Within DFT-PBEsol, orthorhombic lanthanum gallium selenide LaGaSe₂ (Pmc2₁) is found to have a mh* (harmonic average over directions) of 0.354 mₑ, a G_Hill of 39.14 GPa, a modulus of elasticity (Hill average) of 97.95 GPa, a ν_VRH of 0.251, a polycrystalline P-wave velocity of 4.305 km s⁻¹ and an isotropic aggregate VS of 2.482 km s⁻¹. Within mTASK, trigonal cesium rubidium zinc phosphide CsRbZn₂P₂ (P3̄m1) is found to have a mh* (harmonic average over directions) of 0.264 mₑ. Within DFT-r2SCAN, CuAlSiSe4 (I-4) (remark: doubtful) is found to have a mh* (harmonic average over directions) of 1.042 mₑ. CdHgZnS3 (Imm2) was studied in TASK, where its mh* (harmonic average over directions) equals 0.401 mₑ. Within DFT (LDA), tetragonal strontium gallium niobium oxide Sr₂GaNbO₆ (I4/m) (remark: doubtful) is found to have a mh* (harmonic average over directions) of 1.695 mₑ. rhombohedral scandium yttrium aluminum nitride Sc₂YAl₂N₅ (R3̄m) was studied in DFT-PBEsol, where its mh* (harmonic average over directions) equals 0.445 mₑ, its G_Hill equals 134.3 GPa, its modulus of elasticity (Hill average) equals 333.0 GPa, its elastic stiffness c11 equals 406.6 GPa and its elastic stiffness c12 equals 130.1 GPa. Within DFT-r2SCAN, Ba2Mg2TeSe3 (Pm) (remark: doubtful) is found to have a mh* (harmonic average over directions) of 0.393 mₑ. Within MS2, CsRbCdZnF6 (F-43m) (remark: doubtful) is found to have a mh* (harmonic average over directions) of 1.062 mₑ.